Computed values

tetragonal KAg2PS4 (I-42m)
functional: r2SCAN meta-GGA
Raman shift of the strongest line: 414 cm-1
percentage share of the strongest Raman line in the spectrum's area: 39
scattering efficiency of the strongest Raman line: 1400 ×10⁻⁹ per cm per sr
total Raman scattering efficiency S: 3500 ×10⁻⁹ per cm per sr
⟨ε∞⟩: 5.35

tetragonal SrCaTi2N4 (P4mm)
functional: r2SCAN meta-GGA
Raman shift of the strongest line: 836 cm-1
percentage share of the strongest Raman line in the spectrum's area: 24
scattering efficiency of the strongest Raman line: 1200 ×10⁻⁹ per cm per sr
total Raman scattering efficiency S: 5200 ×10⁻⁹ per cm per sr
⟨ε∞⟩: 7.36

CaSc2O4 (Pnma)
functional: r2SCAN meta-GGA
Raman shift of the strongest line: 545 cm-1
percentage share of the strongest Raman line in the spectrum's area: 13
scattering efficiency of the strongest Raman line: 42 ×10⁻⁹ per cm per sr
total Raman scattering efficiency S: 320 ×10⁻⁹ per cm per sr
⟨ε∞⟩: 4.21

MgAl4S7 (Pmn21)
functional: r2SCAN meta-GGA
Raman shift of the strongest line: 235 cm-1
percentage share of the strongest Raman line in the spectrum's area: 26
scattering efficiency of the strongest Raman line: 220 ×10⁻⁹ per cm per sr
total Raman scattering efficiency S: 860 ×10⁻⁹ per cm per sr
⟨ε∞⟩: 4.09

rhombohedral Y3Ag3TeS8 (R-3m)
functional: r2SCAN meta-GGA
Raman shift of the strongest line: 204 cm-1
percentage share of the strongest Raman line in the spectrum's area: 32
scattering efficiency of the strongest Raman line: 1100 ×10⁻⁹ per cm per sr
total Raman scattering efficiency S: 3500 ×10⁻⁹ per cm per sr
⟨ε∞⟩: 7.42

tetragonal calcium tungstate
functional: r2SCAN meta-GGA
Raman shift of the strongest line: 920 cm-1
percentage share of the strongest Raman line in the spectrum's area: 38
scattering efficiency of the strongest Raman line: 340 ×10⁻⁹ per cm per sr
total Raman scattering efficiency S: 900 ×10⁻⁹ per cm per sr
⟨ε∞⟩: 3.60
experimental value: electronic permittivity 3.4 (in the basal plane)

rhombohedral cadmium sulfide (R3m)
functional: r2SCAN+rVV10 and r2SCAN
Raman shift of the strongest line: 236 cm-1
percentage share of the strongest Raman line in the spectrum's area: 36
scattering efficiency of the strongest Raman line: 58 ×10⁻⁹ per cm per sr
total Raman scattering efficiency S: 160 ×10⁻⁹ per cm per sr
⟨ε∞⟩: 5.44
experimental value: CdS (wurtzite, P63mc): electronic permittivity 5.4

tetragonal CaAg2SnS4 (I-42m)
functional: r2SCAN+rVV10 and r2SCAN
Raman shift of the strongest line: 340 cm-1
percentage share of the strongest Raman line in the spectrum's area: 49
scattering efficiency of the strongest Raman line: 3800 ×10⁻⁹ per cm per sr
total Raman scattering efficiency S: 7700 ×10⁻⁹ per cm per sr
⟨ε∞⟩: 5.69

trigonal silicon carbide (P3m1)
functional: r2SCAN meta-GGA
Raman shift of the strongest line: 800 cm-1
percentage share of the strongest Raman line in the spectrum's area: 32
scattering efficiency of the strongest Raman line: 44 ×10⁻⁹ per cm per sr
total Raman scattering efficiency S: 140 ×10⁻⁹ per cm per sr
⟨ε∞⟩: 6.58
experimental value: SiC (3C, F-43m): electronic permittivity 6.52

orthorhombic Y2Si(PO4)2(P2O7) (P21212)
functional: r2SCAN meta-GGA
Raman shift of the strongest line: 644 cm-1
percentage share of the strongest Raman line in the spectrum's area: 10
scattering efficiency of the strongest Raman line: 15 ×10⁻⁹ per cm per sr
total Raman scattering efficiency S: 150 ×10⁻⁹ per cm per sr
⟨ε∞⟩: 2.51

monoclinic ZnInGaTe2Se2 (C2)
functional: r2SCAN+rVV10 and r2SCAN
Raman shift of the strongest line: 101 cm-1
percentage share of the strongest Raman line in the spectrum's area: 30
scattering efficiency of the strongest Raman line: 4300 ×10⁻⁹ per cm per sr
total Raman scattering efficiency S: 15000 ×10⁻⁹ per cm per sr
⟨ε∞⟩: 7.80

C2H6N4O4PRb (Fdd2)
functional: r2SCAN+rVV10 and r2SCAN
Raman shift of the strongest line: 3359 cm-1
percentage share of the strongest Raman line in the spectrum's area: 17
scattering efficiency of the strongest Raman line: 69 ×10⁻⁹ per cm per sr
total Raman scattering efficiency S: 410 ×10⁻⁹ per cm per sr
⟨ε∞⟩: 2.55

trigonal YAgP2Se6 (P-31c)
functional: r2SCAN+rVV10 and r2SCAN
Raman shift of the strongest line: 218 cm-1
percentage share of the strongest Raman line in the spectrum's area: 38
scattering efficiency of the strongest Raman line: 4700 ×10⁻⁹ per cm per sr
total Raman scattering efficiency S: 12000 ×10⁻⁹ per cm per sr
⟨ε∞⟩: 6.84

hexagonal KZnAs (P-6m2)
functional: r2SCAN+rVV10 and r2SCAN
Raman shift of the strongest line: 248 cm-1
percentage share of the strongest Raman line in the spectrum's area: 85
scattering efficiency of the strongest Raman line: 4400 ×10⁻⁹ per cm per sr
total Raman scattering efficiency S: 5200 ×10⁻⁹ per cm per sr
⟨ε∞⟩: 8.24

orthorhombic MgHg2S3 (Imm2)
functional: r2SCAN+rVV10 and r2SCAN
Raman shift of the strongest line: 58 cm-1
percentage share of the strongest Raman line in the spectrum's area: 47
scattering efficiency of the strongest Raman line: 2400 ×10⁻⁹ per cm per sr
total Raman scattering efficiency S: 5300 ×10⁻⁹ per cm per sr
⟨ε∞⟩: 6.53

trigonal Sr2Zn2O2TeS (P3m1)
functional: r2SCAN meta-GGA
Raman shift of the strongest line: 122 cm-1
percentage share of the strongest Raman line in the spectrum's area: 24
scattering efficiency of the strongest Raman line: 110 ×10⁻⁹ per cm per sr
total Raman scattering efficiency S: 460 ×10⁻⁹ per cm per sr
⟨ε∞⟩: 4.99

rhombohedral tin sesquioxide (R-3)
functional: r2SCAN+rVV10 and r2SCAN
Raman shift of the strongest line: 117 cm-1
percentage share of the strongest Raman line in the spectrum's area: 49
scattering efficiency of the strongest Raman line: 880 ×10⁻⁹ per cm per sr
total Raman scattering efficiency S: 1800 ×10⁻⁹ per cm per sr
⟨ε∞⟩: 4.37

AuInSe2 (I-42m)
functional: r2SCAN+rVV10 and r2SCAN
Raman shift of the strongest line: 206 cm-1
percentage share of the strongest Raman line in the spectrum's area: 31
scattering efficiency of the strongest Raman line: 2800 ×10⁻⁹ per cm per sr
total Raman scattering efficiency S: 9000 ×10⁻⁹ per cm per sr
⟨ε∞⟩: 6.92

BaCu2GeS4 (P3121)
functional: r2SCAN meta-GGA
Raman shift of the strongest line: 349 cm-1
percentage share of the strongest Raman line in the spectrum's area: 53
scattering efficiency of the strongest Raman line: 9600 ×10⁻⁹ per cm per sr
total Raman scattering efficiency S: 18000 ×10⁻⁹ per cm per sr
⟨ε∞⟩: 7.04

Cu2ZnHfS4 (I-42m)
functional: r2SCAN meta-GGA
Raman shift of the strongest line: 373 cm-1
percentage share of the strongest Raman line in the spectrum's area: 33
scattering efficiency of the strongest Raman line: 1500 ×10⁻⁹ per cm per sr
total Raman scattering efficiency S: 4600 ×10⁻⁹ per cm per sr
⟨ε∞⟩: 7.48

hexagonal Y2CuAuO4 (P-6m2)
functional: r2SCAN meta-GGA
Raman shift of the strongest line: 653 cm-1
percentage share of the strongest Raman line in the spectrum's area: 24
scattering efficiency of the strongest Raman line: 60 ×10⁻⁹ per cm per sr
total Raman scattering efficiency S: 250 ×10⁻⁹ per cm per sr
⟨ε∞⟩: 4.89

rhombohedral octalithium stannate (R-3)
functional: r2SCAN meta-GGA
Raman shift of the strongest line: 648 cm-1
percentage share of the strongest Raman line in the spectrum's area: 37
scattering efficiency of the strongest Raman line: 43 ×10⁻⁹ per cm per sr
total Raman scattering efficiency S: 120 ×10⁻⁹ per cm per sr
⟨ε∞⟩: 3.06

orthorhombic SrCaZnAsP (Cmc21)
functional: r2SCAN meta-GGA
Raman shift of the strongest line: 247 cm-1
percentage share of the strongest Raman line in the spectrum's area: 15
scattering efficiency of the strongest Raman line: 350 ×10⁻⁹ per cm per sr
total Raman scattering efficiency S: 2400 ×10⁻⁹ per cm per sr
⟨ε∞⟩: 8.68

NiAs-type MoN (P63/mmc)
functional: r2SCAN meta-GGA
Raman shift of the strongest line: 525 cm-1